{"formula": "KLa2NbO6 (potassium lanthanum niobium oxide)", "sg": "C2/m, monoclinic", "xc": "DFT-r2SCAN", "maximum phonon frequency [cm-1]": 838, "highest long-wavelength LO phonon frequency ωLO [cm-1]": 838, "arithmetic mean of the phonon frequencies [cm-1]": 303, "ΘD from the first moment of the phonon DOS [K]": 581, "width of the widest forbidden frequency range between phonon bands [cm-1]": 57, "ZPVE [meV atom⁻¹]": 56.3}
{"formula": "KBrF6", "sg": "R-3m, rhombohedral", "case": "p-type transport", "xc": "HSE06 + spin-orbit coupling", "thermoelectric power at 900 K and a carrier density of 1e+18 cm⁻³ [uV/K]": 815, "thermoelectric power at 900 K and a carrier density of 1e+19 cm⁻³ [uV/K]": 617, "thermoelectric power at 900 K and a carrier density of 1e+20 cm⁻³ [uV/K]": 418, "thermoelectric power at 900 K and a carrier density of 1e+21 cm⁻³ [uV/K]": 220}